At the MACE-MPA-0 (machine-learned potential) level, RuCo2Si6 (P-3m1) (+1.5% uniaxial strain along [0001]) shows a ΔE vs. the undeformed cell of 1.308 meV/atom and a tension-positive uniaxial stress of 2.026 GPa.

At the PBEsol level, Tl8C4Te2SeS (R3m) (+1% biaxial strain in the (11-20) plane) shows a ΔE vs. the undeformed cell of 1.149 meV/atom and an average in-plane stress (tensile positive) of 0.754 GPa.